DFT results

crystal	symmetry	case	method	remark	result
cubic CsPbBr₃	Pm3̄m	+1.5% [110] uniaxial strain	r2SCAN meta-GGA	doubtful: the result may have an error that comes from the set-up or the analysis	electron effective mass 0.25 m_0
Ba2LaTi3O8	P4/mmm	-	PW91	-	V/N 13.6 Å³ per atom
CsRbSn₂Br₆	P4/mmm	under biaxial strain of +1% in the (100) plane	r2SCAN meta-GGA	-	V/N 40.3 Å³ per atom
Co₂Cu₃Al₅	P4/mmm	-	r2SCAN meta-GGA	-	V/N 12.3 Å³ per atom